Computed values

RPBE//rev-vdW-DF2 gives HCN* → CN* + H* on Ir(100) an activation barrier from the adsorbed reactant of 0.75 eV and an energy of the transition state relative to the gas-phase reactant of -0.74 eV.